Computed values

r²SCAN run on InAl3P2Sb2 in Cm finished: effective mass of electrons = 0.14 m₀
OFR2 run on LaZrPd6 in P4/mmm, neutral vacant Pd site (next to 4 La and 8 Pd), 32-atom cell finished: mean density of states in a window of roughly ±0.4 eV centred on EF = 0.206 states/eV per atom
LDA run on γ-GaSe in R3m, Se-site Mo (site 2 of 2), 1 in 14 (remark: doubtful: the moment doesn't fit the electron count, so bands are partly filled on this k-mesh) finished: total magnetic moment per cell = 2.38 Bohr magnetons, highest spin magnetic moment among all atomic sites = 1.859 Bohr magnetons
PBEsol run on Co2AlSi2 in P-3m1, Al-site Li, 11.1% Li finished: mean density of states in a window of roughly ±0.4 eV centred on EF = 0.407 states/eV per atom
LDA run on CaF2 in Fm-3m, Cr substituting for Ca, 1 in 8 finished: substitution energy = 6.40 eV
HSE06 run on TiSe2 (001) surface in Fd-3m, 5.0 Å film finished: ionization potential (IP) = 6.04 eV
SOGGA run on Rb2NbCl6 in Fm-3m, Cl-site Te, 1 in 24 (remark: doubtful: it includes the strain energy of another functional's geometry) finished: substitution energy = 2.01 eV
LDA run on CrCo3 in Pm-3m, Cr-site Mn, 1 in 8 finished: mean density of states in a window of roughly ±0.4 eV centred on EF = 1.449 states/eV per atom, spin polarization near EF = 17.71 %, total magnetic moment per cell = 2.738 Bohr magnetons, highest spin magnetic moment among all atomic sites = 2.128 Bohr magnetons